r2SCAN meta-GGA predicts that an N vacancy near the interface of SiO2 on Si3N4 (4.6 Å into the amorphous Si3N4 from interface 1, site bonded to 3 Si, EF at the VBM of amorphous Si3N4, vs. N2 molecules) (remark: one site in one model; not converged with the cell's size; not checked against measurements) has a defect formation energy in charge state +1 of 1.69 eV and a defect formation energy in charge state -3 of 12.84 eV.

HISS predicts that a single F-for-O substitution in an amorphous oxide with cation composition In:Ga:Zn = 1:3:2 (Fermi energy at the conduction band edge, ½F2 and ½O2 reference states, O site formerly bound to Ga (1.84 Å), Zn (1.89 Å), In (2.16 Å)) (remark: a learned potential made the glass; not checked against measurements; one site in one model; may include the glass's own relaxation) has a formation energy in charge state +1 of -0.15 eV.